DFT results

Formula	Symmetry	System	Theory	Remark	Result
Al₈NiSc₂	No. 123	-	PBEsol	-	average DOS within approximately ±0.4 eV of the Fermi level 0.320 states/eV per atom; Hill shear modulus 74.15 GPa; modulus of elasticity (Hill average) 178.0 GPa; C11 206.6 GPa; C12 37.78 GPa; C13 49.44 GPa
Cu₃Ni	No. 12	-	LDA	-	average DOS within approximately ±0.4 eV of the Fermi level 0.579 states/eV per atom; largest atomic spin magnetic moment 0.000 μB
InNi₉Sb₂	No. 164	-	HSE06	-	average DOS within approximately ±0.4 eV of the Fermi level 0.332 states/eV per atom
Sn3Ge5	I-42m	-	PBEsol	-	average DOS within approximately ±0.4 eV of the Fermi level 0.453 states/eV per atom; highest phonon frequency at q = 0 for the cell used in the calculation 185.1 cm-1
As₂LaNiPd	No. 22	-	MS-PBEl	-	average DOS within approximately ±0.4 eV of the Fermi level 0.446 states/eV per atom
GeNi₁₀Si	No. 2	-	r2SCAN	-	average DOS within approximately ±0.4 eV of the Fermi level 0.928 states/eV per atom; near-EF spin polarization -48.75 %; largest atomic spin magnetic moment 0.480 μB
Nb₃Ta₄	No. 191	-	v2-sregTM	-	average DOS within approximately ±0.4 eV of the Fermi level 0.970 states/eV per atom
Co₇NiTi₄	No. 10	under an applied pressure of 20 GPa	optB86b-vdW	-	average DOS within approximately ±0.4 eV of the Fermi level 1.273 states/eV per atom
HfIr₉Ti₂	No. 164	-	LDA	-	average DOS within approximately ±0.4 eV of the Fermi level 0.677 states/eV per atom; energy of mixing ΔE_mix (reference states: TiIr₃ and HfIr₃, both in space group Pm3̄m) 10.08 meV per atom
LiPdSc₂	No. 71	-	PBEsol	-	average DOS within approximately ±0.4 eV of the Fermi level 0.877 states/eV per atom; highest phonon frequency at q = 0 for the cell used in the calculation 377.6 cm-1
WReSSe3	Pmn21	-	rev-vdW-DF2	-	average DOS within approximately ±0.4 eV of the Fermi level 0.374 states/eV per atom
B₄CaNb	No. 191	-	r2SCAN	-	average DOS within approximately ±0.4 eV of the Fermi level 0.274 states/eV per atom
Au₂CdMg₃Pd₆	No. 107	using the Pd₆Au₂Zn₃Cd cell parameters	PBEsol	-	average DOS within approximately ±0.4 eV of the Fermi level 0.248 states/eV per atom
Be₂Ru	No. 194	-	r2SCAN	-	average DOS within approximately ±0.4 eV of the Fermi level 0.602 states/eV per atom
Rh2PdAuNi4Ge4	I4mm	+1.6% biaxial strain in the (001) plane	HSE06	-	average DOS within approximately ±0.4 eV of the Fermi level 0.203 states/eV per atom; E_strain 5.760 meV per atom; average of the two in-plane principal stresses (tension taken as positive) 4.136 GPa
In₃N₂PY₆	No. 12	-	vdW-DF2	-	average DOS within approximately ±0.4 eV of the Fermi level 0.494 states/eV per atom
AlFeO₂Sr₆	No. 225	-	PBEsol	doubtful	average DOS within approximately ±0.4 eV of the Fermi level 0.973 states/eV per atom; largest atomic spin magnetic moment 2.760 μB
GeNbSc	No. 129	-	r²SCAN+rVV10	-	average DOS within approximately ±0.4 eV of the Fermi level 0.717 states/eV per atom
Ga₄HfSb₄ScZr₂	No. 44	-	r2SCAN	-	average DOS within approximately ±0.4 eV of the Fermi level 0.547 states/eV per atom; highest phonon frequency at q = 0 for the cell used in the calculation 257.9 cm-1; energy of mixing ΔE_mix (reference states: HfSc₃Ga₄Sb₄ and HfZr₃Ga₄Sb₄, both in space group I4mm) 11.17 meV per atom
MoNb₂Ta₄	No. 65	-	r2SCAN	-	average DOS within approximately ±0.4 eV of the Fermi level 0.892 states/eV per atom; highest phonon frequency at q = 0 for the cell used in the calculation 316.8 cm-1; energy of mixing ΔE_mix (reference states: Ta₄Nb₃ and Ta₄Mo₃, both in space group P6/mmm) -6.408 meV per atom
TaGaCo2	I4/mmm	-	r2SCAN	-	average DOS within approximately ±0.4 eV of the Fermi level 0.218 states/eV per atom; near-EF spin polarization 87.33 %; highest phonon frequency at q = 0 for the cell used in the calculation 250.5 cm-1; largest atomic spin magnetic moment 1.153 μB
Sr2Rh3Mg	R-3m	-	HSE06	doubtful: the average over energy may be far from the value at the Fermi level itself, and can even change the other way	average DOS within approximately ±0.4 eV of the Fermi level 0.391 states/eV per atom
Al₂Co₄GaSn	No. 47	-	LDA (VWN)	-	average DOS within approximately ±0.4 eV of the Fermi level 0.619 states/eV per atom; near-EF spin polarization 8.64 %; largest atomic spin magnetic moment 0.533 μB
B₂Ir₂LuN	No. 139	-	LDA	-	average DOS within approximately ±0.4 eV of the Fermi level 0.201 states/eV per atom